Computed values

Compound; Space group; Method; Result
trigonal BaVBiO6; P312; evGW0@PBEsol; calculated VBM–CBM gap 2.54 eV
YSc2GaN4; Pm; r2SCAN+SOC; E_f -1.52 eV atom⁻¹